Calculated properties

Within B2GP-PLYP-D3(BJ)//ωB97X-D3(BJ), the gas-phase dissociative electron attachment e⁻ + Ni(MeCp)H → NiH⁻ + MeCp (remark: not checked against measurements; a ground state's spin is unsure) is found to have an E<sub>th</sub> (thermochemical, 0 K) of 2.69 eV.
Within PBE0-D3(BJ)//ωB97X-D3(BJ), the gas-phase dissociative ionization e⁻ + CrO2H(OiPr) → Cr(O)H(OiPr)⁺ + O + 2 e⁻ (remark: not checked against measurements; the double hybrid and the other functionals disagree) is found to have an E<sub>th</sub> (thermochemical, 0 K) of 13.25 eV.
Within B2GP-PLYP-D3(BJ)//ωB97X-D3(BJ), the electron-impact fragmentation of CaF<sub>2</sub> gas into the cation CaF⁺ and the atomic anion F⁻ (remark: not checked against measurements) is found to have an E<sub>th</sub> (thermochemical, 0 K) of 8.45 eV.
electron-impact dissociative attachment of PtO<sub>2</sub> gas forming PtO and O⁻ was studied in B2GP-PLYP-D3(BJ)//ωB97X-D3(BJ) (remark: not checked against measurements), where its E<sub>th</sub> (thermochemical, 0 K) equals 4.00 eV.
the gas-phase dissociative electron attachment e⁻ + SeCl(SMe) → SeCl⁻ + SMe was studied in r2SCAN-D4//ωB97X-D3(BJ) (remark: not checked against measurements), where its E<sub>th</sub> (thermochemical, 0 K) equals 0.12 eV.
the gas-phase dissociative electron attachment e⁻ + TaEtCl3 → TaEtCl2 + Cl⁻ was studied in ωB97M-V//ωB97X-D3(BJ) (remark: not checked against measurements; a ground state's spin is unsure), where its E<sub>th</sub> (thermochemical, 0 K) equals 1.11 eV.
the gas-phase dissociative electron attachment e⁻ + WF6(PMe3) → WF5(PMe3) + F⁻ was studied in r2SCAN-D4//ωB97X-D3(BJ) (remark: not checked against measurements), where its E<sub>th</sub> (thermochemical, 0 K) equals 1.07 eV.
Within PBE0-D3(BJ)//ωB97X-D3(BJ), the S-loss channel forming WS⁻ in DEA to gaseous WS<sub>2</sub> (remark: not checked against measurements; a ground state's spin is unsure) is found to have an E<sub>th</sub> (thermochemical, 0 K) of 3.75 eV.